First-principles data

| Crystal | Symmetry | System | Functional | Remark | Result |
|---|---|---|---|---|---|
| Co4CuTi5 (110) | P4/mmm | 8.3 Å slab | r2SCAN+rVV10 | doubtful | γ_surf 2.40 J m⁻² |
| Pb3SSn2Te4 | Imm2 | - | PBEsol0 | - | lowest photon energy hν with α ≥ 10 μm⁻¹ 1.638 eV; optical reflectivity at a wavelength of 589 nm 55.90 %; refractive index at 589 nm 6.469; optical constant k at λ = 589 nm 1.699; refractive index at 193 nm 1.022; optical constant k at λ = 193 nm 1.627 |